DFT results

bare GaN(10-10), surface Ga atom (bonded to 3 N, and to C of the adsorbate; 0.1 Å above the adsorbate-free surface's top heavy atom) beside reacted AlMe2(OiPr) (split into C4H10AlO (on Ga and N) and CH3 (on Ga)), coverage 1.01 per nm² | r²SCAN ΔSCF on r²SCAN+rVV10 geometries (remark: its lab check passed, but had no case like this; its calibration, in a metal, may not carry over; other products may be lower) | Ga 2p3/2 binding energy (referenced to the vacuum level of the adsorbate-free surface, calibrated to one measured line): 1121.51 eV